Calculated properties

We ran r2SCAN+rVV10 with HSE06 band edges on P21/m ZrS3(001) on I4/mmm Ca4Sb2O(001) and found that its barrier height for holes going from ZrS<sub>3</sub> to Ca<sub>4</sub>Sb<sub>2</sub>O is -1.80 eV and its barrier height for electrons going from Ca<sub>4</sub>Sb<sub>2</sub>O to ZrS<sub>3</sub> is -1.20 eV.
We ran r2SCAN+rVV10 with HSE06 band edges on a Pm-3m K<sub>3</sub>OI (100)/P-43m Cu<sub>3</sub>VS<sub>4</sub> (100) heterostructure and found that its barrier height for holes going from K<sub>3</sub>OI to Cu<sub>3</sub>VS<sub>4</sub> is 0.593 eV and its barrier height for electrons going from Cu<sub>3</sub>VS<sub>4</sub> to K<sub>3</sub>OI is 0.947 eV.
When the (101) surface of YCoSi2 in Cmcm (no spin) is calculated with r2SCAN, the electron work function is 4.30 eV.
We ran r2SCAN on a MnCoGa(103) slab in #107 and found that its γ<sub>surf</sub> is 1.76 J m⁻².
We ran r2SCAN+rVV10 on Fm-3m Rb<sub>2</sub>S (111)/Pm-3m SrTiO<sub>3</sub> (100), fit 2 and found that its ideal work of separation (W<sub>sep</sub>) is 0.436 J m⁻², its shortest interatomic distance across the interface is 2.45 Å and its interface dipole Δ is -2.19 eV.
When a P-4m2 AlInP<sub>2</sub> (100) [zincblende (110)]/P-3m1 SrMg<sub>2</sub>N<sub>2</sub> (0001) heterostructure is calculated with r2SCAN+rVV10 with HSE06 band edges, the barrier height for holes going from AlInP<sub>2</sub> to SrMg<sub>2</sub>N<sub>2</sub> is -0.221 eV and the barrier height for electrons going from SrMg<sub>2</sub>N<sub>2</sub> to AlInP<sub>2</sub> is -0.979 eV.
When a Pnnm FeP<sub>2</sub> (010)/Cmce BaSiN<sub>2</sub> (010) heterostructure is calculated with r2SCAN+rVV10 with HSE06 band edges, the barrier height for holes going from FeP<sub>2</sub> to BaSiN<sub>2</sub> is -0.704 eV and the barrier height for electrons going from BaSiN<sub>2</sub> to FeP<sub>2</sub> is -3.23 eV.
We ran r2SCAN+rVV10 on P4/nmm Ta<sub>2</sub>Se (001)/I4/mmm TaNi<sub>2</sub> (001), fit 2 and found that its ideal work of separation (W<sub>sep</sub>) is 1.32 J m⁻², its shortest interatomic distance across the interface is 2.24 Å and its Φ(Ta<sub>2</sub>Se) − Φ(TaNi<sub>2</sub>) is -1.52 eV.
When the Y (0001)/MoSe<sub>2</sub> monolayer junction is calculated with r2SCAN+rVV10 with HSE06 band edges (remark: this method failed a lab check: a barrier's change between two contacts, against spectra), the electron Schottky barrier is 0.715 eV and the hole Schottky barrier is 1.09 eV.
We ran r2SCAN+rVV10 on Pnnm RuP<sub>2</sub> (010)/P6<sub>3</sub>/mmc BN (0001) and found that its ideal work of separation (W<sub>sep</sub>) is 0.340 J m⁻², its shortest interatomic distance across the interface is 3.42 Å and its interface dipole Δ is 0.334 eV.
We ran HSE06 with r2SCAN's spin-orbit shift on a vertical MoSeS/Mo<sub>0.75</sub>W<sub>0.25</sub>Se<sub>2</sub> heterostructure of monolayers and found that its calculated E<sub>g</sub>(Mo<sub>0.75</sub>W<sub>0.25</sub>Se<sub>2</sub>) is 1.78 eV and its calculated E<sub>g</sub>(MoSeS) is 1.94 eV.
We ran r2SCAN+rVV10 with HSE06 band edges on P63/mmc TaS2(0001) on P63/mmc InGaO3(0001) (remark: this method failed a lab check: a barrier's change between two metals on one substrate) and found that its electron Schottky barrier is 1.58 eV and its hole Schottky barrier is 1.72 eV.